First-principles data

(2×2)-O/Ru(0001) (0.25 ML, hcp hollow), surface Ru atom (bonded to 9 Ru, and to Cl of the adsorbate; 1.2 Å below the adsorbate-free surface's top heavy atom; one of 2 alike) beside reacted SOCl2 (split into OS (on Ru) and 2 × Cl (on Ru)), areal coverage of 0.99 per square nanometer / r²SCAN ΔSCF on r²SCAN+rVV10 geometries (remark: other products may be lower) / core-level Ru 3d5/2 binding energy (from the Fermi level, calibrated to one measured line) 279.62 eV / core-level Ru 3d5/2 binding-energy shift (relative to the substrate's own line) -0.38 eV / initial-state part of the Ru 3d5/2 shift (relative to the substrate's own line) -0.30 eV / final-state (screening) part of the Ru 3d5/2 shift (relative to the substrate's own line) -0.08 eV